Formula & Case & Functional & Remark & Segregation energy from its most stable site in bulk Mo (negative if bound) (most stable site) [eV] \\
\hline
Al at the Σ11(332)[1-10] STGB in bcc Mo & 1.07 solute atoms per nm² & PBEsol & the same calculation in r2SCAN missed its lab check & -0.07 \\